ferroelectric Pca2_1 Hf0.5Zr0.5O2(001) film sandwiched between Ag(111) electrodes under short-circuit conditions, 8 cation planes thick, ordered alloy, fcc Ag strained to fit the film, abrupt single-domain model, polarization counted from cubic fluorite, polarized from bottom to top, with one O moved from the film's outermost layer into the electrode at the bottom interface, one per 79 Å², neutral cell / LDA on r²SCAN+rVV10 geometries (remark: the same calculation in r2SCAN+rVV10 missed its lab check) / O transfer energy from the film into the electrode 2.83 eV
a shorted capacitor of polar (Pca21) Hf0.5Zr0.5O2 (001) between V(110) electrodes, 8 cation planes thick, ordered alloy, bcc V strained to fit the film, abrupt single-domain model, polarization counted from cubic fluorite, polarized from bottom to top, with one O moved from the film's outermost layer into the electrode at the bottom interface, one per 79 Å², neutral cell / LDA on r²SCAN+rVV10 geometries (remark: the same calculation in r2SCAN+rVV10 missed its lab check) / O transfer energy from the film into the electrode 0.82 eV
ferroelectric Pca2_1 ZrO2(001) film sandwiched between Ru(0001) electrodes under short-circuit conditions, 8 cation planes thick, hcp Ru strained to fit the film, abrupt single-domain model, polarization counted from cubic fluorite, polarized from bottom to top, with one O moved from the film's outermost layer into the electrode at the bottom interface, one per 80 Å², neutral cell / LDA on r²SCAN+rVV10 geometries (remark: the same calculation in r2SCAN+rVV10 missed its lab check; the electrode is strained by up to 5.5%) / O transfer energy from the film into the electrode 3.71 eV
ferroelectric Pca2_1 Hf0.5Zr0.5O2(001) film sandwiched between Nb(110) electrodes under short-circuit conditions, 8 cation planes thick, ordered alloy, bcc Nb strained to fit the film, abrupt single-domain model, polarization counted from cubic fluorite, polarized from bottom to top, with one O moved from the film's outermost layer into the electrode at the bottom interface, one per 79 Å², neutral cell / LDA on r²SCAN+rVV10 geometries (remark: the same calculation in r2SCAN+rVV10 missed its lab check) / O transfer energy from the film into the electrode 0.65 eV
CoAl(110)/FE-ZrO2(001) (Pca2_1)/CoAl(110) junction at zero bias (short circuit), 8 cation planes thick, CsCl-type CoAl strained to fit the film, abrupt single-domain model, polarization counted from cubic fluorite, polarized from bottom to top, with one O moved from the film's outermost layer into the electrode at the bottom interface, one per 80 Å², neutral cell / PBEsol on r²SCAN+rVV10 geometries (remark: the same calculation in r2SCAN+rVV10 missed its lab check; the electrode is strained by up to 6.5%; an energy is sensitive to spin) / O transfer energy from the film into the electrode 3.07 eV
(001)-oriented polar orthorhombic Hf0.5Zr0.5O2 (space group Pca2_1) between short-circuited niobium-terminated NbN(111) electrodes, 8 cation planes thick, ordered alloy, rock-salt NbN strained to fit the film, abrupt single-domain model, polarization counted from cubic fluorite, polarized from bottom to top, with one O moved from the film's outermost layer into the electrode at the top interface, one per 79 Å², neutral cell / PBEsol with a finer k-mesh on r²SCAN+rVV10 geometries (remark: the same calculation in r2SCAN+rVV10 missed its lab check; an electrode reconstructed; includes a change in the film far from the defect) / O transfer energy from the film into the electrode 2.27 eV
ferroelectric Pca2_1 Hf0.5Zr0.5O2(001) film sandwiched between Mo(110) electrodes under short-circuit conditions, 8 cation planes thick, ordered alloy, bcc Mo strained to fit the film, abrupt single-domain model, polarization counted from cubic fluorite, polarized from bottom to top, with one O moved from the film's outermost layer into the electrode at the top interface, one per 79 Å², neutral cell / PBEsol on r²SCAN+rVV10 geometries (remark: the same calculation in r2SCAN+rVV10 missed its lab check) / O transfer energy from the film into the electrode 2.11 eV
(001)-oriented polar orthorhombic HfO2 (space group Pca2_1) between short-circuited titanium-terminated TiN(111) electrodes, 8 cation planes thick, rock-salt TiN strained to fit the film, abrupt single-domain model, polarization counted from cubic fluorite, polarized from bottom to top, with one O moved from the film's outermost layer into the electrode at the bottom interface, one per 79 Å², neutral cell / LDA on r²SCAN+rVV10 geometries (remark: the same calculation in r2SCAN+rVV10 missed its lab check; an electrode reconstructed; the defect may be spread over several sites; includes a slide or shear of the stack) / O transfer energy from the film into the electrode 0.60 eV